Calculated properties

Task: estimate the r2SCAN result for the Sc₂BiO₄Br (101) surface (space group #123) (3.6 Å film).
Answer: E_vac − E_CBM 3.27 eV

Task: estimate the PBE result for MnCoAlSi (space group #216).
Answer: cell volume per atom 11.1 Å3/atom

Task: estimate the r2SCAN result for the (010) surface of TiGeO4 (space group Cmmm) (12.9 Å film).
Answer: E_vac − E_CBM 6.37 eV

Q: What does LDA give for TiNiSi2 (space group Pmmn)?
A: The lowest zone-center optical phonon frequency (negative if imaginary) is 133.6 cm⁻¹.